| compound | space group | system | theory | remark | result |
|---|---|---|---|---|---|
| perovskite SrTiO3 with 1 Ba for Sr and 1 Hf for Ti in 8 formula units | - | one quasi-random cell, stress-free, space group R3, pseudocubic axes a ≤ b ≤ c | DFT-LDA | the same calculation in PBEsol on the r2SCAN+rVV10 structure missed its lab check | optical permittivity along a 5.93; optical permittivity along b 5.93; optical permittivity along c 5.93 |
| TiC (titanium carbide) | Fm-3m | Li on the Ti site (Li<sub>Ti</sub>), chemical potentials bounded by the elemental phases or spontaneous vacancy formation, competing compounds not considered | optB86b-vdW on r2SCAN geometries | not checked against measurements | solution energy (Ti-rich, Li from bulk Li) 4.92 eV; solution energy (C-rich, Li from bulk Li) 4.06 eV |
| SiO<sub>2</sub> on Si<sub>0.75</sub>Ge<sub>0.25</sub>(110) pseudomorphic to Si | - | O atom (bonded to 2 Si at 1.62 to 1.66 Å with an angle of 142°; 3.3 Å from the defect's centre; 0.9 Å into the amorphous SiO2 from the interface) at a Si dangling bond (backed by three Si, a centre of the Pb family) (charge 0; spin moment 1 μB; 0.8 Å into the Si0.75Ge0.25 from the interface) in a stack | r2SCAN ΔSCF on HSE06 geometries | atoms' shifts narrowly missed their lab check; one small model of the interface; the mean of any spin-split line | core-level O 1s binding-energy shift (relative to the mean line inside the amorphous SiO2 without the defect) -0.91 eV |
| reaction IrCp(CO)2* + O* → IrCp(CO)* + CO2* on Ir(111) precovered with 5.0 O per nm² | - | supercell area of 1.61 nm² | r2SCAN+rVV10//rev-vdW-DF2 | the same calculation in rev-vdW-DF2 missed its lab check on clean surfaces' barriers; the clean surface's cell may differ in width; the clean surface's value is doubtful; it binds differently on the clean surface | energy of the transition state less that on the clean surface, both relative to the gas 1.89 eV |
| O/Cl-Ge(111) (one Cl atop every surface Ge, 1.6 O per nm²) | - | reaction H2O(g) → O(surface) + H2(g), 1.25 nm² supercell | HSE06//r2SCAN+rVV10 | r2SCAN+rVV10 missed its lab check on metals; a rebuilt layer, which a real surface needn't reach | mean reaction energy (from zero up to this coverage) 0.97 eV |
| corundum (aluminum oxide) | - | As on the O site (As<sub>O</sub>), spin magnetic moments of 0 and 1 μB in charge states +3 and +2, respectively, metastable in charge state +2 | HSE | it has rearranged away from the named sites; one charge is never the lowest (negative U); such energies were too low in their lab check | vertical emission energy if radiative (electron capture at charge +3) 1.83 eV; vertical photoionization energy (electron release from charge +2) 5.56 eV; vertical emission energy if radiative (hole capture at charge +2) 2.55 eV; vertical photoionization energy (hole release from charge +3) 6.29 eV |
| amorphous gallium zinc oxide with an atomic Ga:Zn ratio of 5:1 | - | O atom (neighbours Ga at 1.85 Å (which has 4 O), Ga at 1.88 Å (4 O), Ga at 1.93 Å (4 O); 2.43 Å from the defect) at an O vacancy (charge +2; the missing O was bonded to 3 Ga; nearest metals Ga at 2.0 Å, Ga at 2.1 Å, Ga at 2.7 Å, Ga at 2.7 Å and Zn at 3.2 Å), broadening of 1 eV, energy axis shifted so the ZnO peak matches experiment | r2SCAN with half a core hole | not checked against measurements; a learned potential made the glass | peak cross-section of the O K-edge absorption (1st of 2 peaks) 1.09 Mb; peak cross-section of the O K-edge absorption (2nd of 2 peaks) 1.17 Mb |
| gaseous WF5(OEt) | - | name: ethoxopentafluorotungsten | binary-encounter-Bethe (BEB) theory on G0W0 levels//ωB97X-D3(BJ) | not checked against measurements | electron-impact ionization rate coefficient (Maxwellian electrons, kT = 2 eV) 7e-17 m³/s; electron-impact ionization rate coefficient (Maxwellian electrons, kT = 3 eV) 1e-15 m³/s; electron-impact ionization rate coefficient (Maxwellian electrons, kT = 5 eV) 1.1e-14 m³/s; electron-impact ionization rate coefficient (Maxwellian electrons, kT = 10 eV) 7.8e-14 m³/s |
| uncovered Nb(110) surface | - | 0.92 nm² supercell | RPBE//r2SCAN+rVV10 | - | work function 4.38 eV |
| wurtzite gallium nitride | - | interstitial Rh (Rh<sub>i</sub>), charge +1, spin 1, about C3v symmetry, nucleus: Ga with 4 N at 1.92 to 1.94 Å, 4.12 Å from the atom with the most spin, mean of 3 alike | HSE | - | quadrupole coupling eQVzz/h of ⁶⁹Ga 5.15 MHz; field-gradient asymmetry η 0.10; net spin on the atom (in its Voronoi cell) 0.020 electrons; net s spin on the atom (in its PAW sphere) 0.008 electrons; net p spin on the atom (in its PAW sphere) 0.015 electrons; net d spin on the atom (in its PAW sphere) 0.001 electrons |
| hydroxylated (101) face of α-cristobalite SiO<sub>2</sub> with 4.9 OH nm⁻² present as single silanols | - | band of the antisymmetric Al-O stretch of OH bonded to Al (mixed with the bend of OH bonded to Si; one mode per cell) at the reacting site before the step Al-O-H* + Hf(NMe2)4 → Al-O-Hf(NMe2)3* + HNMe2 (earlier: AlMe3 monomer binds at O-H and loses Me as CH4, then H2O replaces the grafted group's Me with OH, releasing CH4 (twice)), 1.6 nm² surface cell | r2SCAN+rVV10 | such values missed their lab check in r2SCAN+rVV10 | harmonic wavenumber 865 cm-1 |
| amorphous indium gallium oxide with an atomic In:Ga ratio of 1:5 | - | O atom (bonded to 1 In and 2 Ga; 2.91 Å from the defect) (the higher in coupling of 2 such) at an O vacancy (charge +2; the missing O was bonded to 1 In and 2 Ga; nearest metals In at 1.9 Å, Ga at 2.0 Å, Ga at 2.6 Å, Ga at 2.7 Å and In at 3.3 Å) | r²SCAN | such values missed their lab check; a learned potential made the glass; includes a lasting rearrangement of the glass | quadrupole coupling C_Q of ¹⁷O 5.20 MHz; field-gradient asymmetry η 0.45 |
| amorphous Na2Si2O5 | - | one H2 molecule | r2SCAN+rVV10 | not checked against measurements; a learned potential made the glass; in some cells the top is approximate, as no saddle converged, or one of the path's saddles is unconfirmed, so the barrier may be too low, or a lower path may be missing | barrier to permeation (highest point of the easiest path through the glass, relative to the free gas, median over 5 cells) 0.61 eV; barrier to permeation with zero-point energy (highest point of the easiest path through the glass, relative to the free gas, median over 5 cells) 0.75 eV; barrier to diffusion (highest point of the easiest path through the glass, relative to the lowest site, median over 5 cells) 0.74 eV; barrier to diffusion with zero-point energy (highest point of the easiest path through the glass, relative to the lowest site, median over 5 cells) 0.78 eV |
| Ga<sub>3</sub>AlP<sub>4</sub> | P-43m | Au on the Al site (Au<sub>Al</sub>), ordered phase of the alloy | r2SCAN with HSE06 band edges | - | highest stable charge 1 e; lowest stable charge -2 e |
| Hacac adsorbed on Co/Si-terminated CoSi2(110) | - | Hacac: acetylacetone (enol) | r2SCAN+rVV10//rev-vdW-DF2 | the same calculation in rev-vdW-DF2 missed its lab check on binding energies | harmonic free energy of adsorption at 10 Pa (200 °C) -0.35 eV; harmonic free energy of adsorption at 10 Pa (300 °C) -0.02 eV; harmonic free energy of adsorption at 10 Pa (400 °C) 0.31 eV |
| BN (boron nitride) | - | B recoil, hexagonal BN structure, bonded to 3 N, 192-atom cell at 0 K, at r2SCAN+rVV10's lattice, kicked about 3° off [10-10], 59° from pointing at a bonded neighbour, on a line that passes 0.1 Å from the N atom 2.9 Å ahead, one trajectory after a recoil of 67.5 eV | r²SCAN | not checked against measurements | potential energy over the perfect crystal's (at the trajectory's highest frame) 47.14 eV |